With PBEsol, we obtain for the (010) surface of GeSiC (space group Cm) (5.0 Å film) a density of states within about 0.2 eV of the Fermi level of 0.409 states/eV per atom.
With PBEsol, we obtain for rhombohedral S2 Se1 Y4(10-11) surface (space group R-3m) (t_film = 16.6 Å) a density of states within about 0.2 eV of the Fermi level of 0.636 states/eV per atom.
Calculations on a 2D sheet of orthorhombic Mo1 S1 Se1 (space group Pnnm) (1-layer) with PET-OMAD-S (machine-learned potential) (remark: doubtful: it includes the strain energy of another functional's geometry) yield a formation energy of -0.84 eV per atom.
With PBEsol, we obtain for tetragonal Al4 Cu1 Ru1 (space group P4/mmm) (remark: doubtful: the k-mesh, or the interpolation on it, may be too coarse) a density of states within about 0.2 eV of the Fermi level of 0.463 states/eV per atom.
With MACE-MPA-0+D3(BJ) (machine-learned potential), we obtain for tetragonal Al1 In1 N4 Sc2 (space group P4/mmm) an elastic constant C44 of 133.5 GPa, a Poisson's ratio (Hill average) of 0.238, a longitudinal speed of sound in a polycrystal of 8.471 km/s, a transverse speed of sound in a polycrystal of 4.965 km/s and an elastic Debye temperature of 736.9 K.
Calculations on orthorhombic Co1 Ge1 Nb1(001) surface (space group Pnma) (t_film = 10.6 Å) with r2SCAN yield a mean distance to the nearest neighbour of 2.437 Å, a distance between the film's outermost nuclei of 9.164 Å and a shortest distance between two atoms of 2.295 Å.
Calculations on monoclinic Al4 S3 Te3 (space group Cm) with HSE06 yield a theoretical band gap of 3.19 eV.
With HSEsol, we obtain for monoclinic As6 Ca3 Hf2 Y1(010) surface (space group C2/m) (t_film = 17.8 Å) a density of states within about 0.2 eV of the Fermi level of 0.269 states/eV per atom.
With PBEsol, we obtain for trigonal Al1 Co1 Ir2(11-20) surface (space group P3m1) (t_film = 5.4 Å) a work function of 4.71 eV.
Calculations on the (100) surface of NbSn2 (space group I4/mmm) (7.3 Å film) with r²SCAN+SOC (remark: doubtful: it includes the strain energy of another functional's geometry) yield a surface energy of 1.44 J/m².
With PET-OMat-S (machine-learned potential), we obtain for Te at the S position (Te_S) (6-fold site) in hexagonal Nb3 S4 (space group P6_3/m) (on 1 of 16 sublattice sites) a substitution energy of 2.23 eV.
Calculations on the (100) surface of CaMgSi2P4 (space group I-4) (9.5 Å film) with r2SCAN yield an ionization potential of 5.48 eV.